Ag4BrClI2 (space group I4mm) was studied in LDA (remark: doubtful: it includes the strain energy of another functional's geometry), where its mixing energy relative to Ag2ClI and Ag2BrI in the P4mm structure equals -1.752 meV atom⁻¹.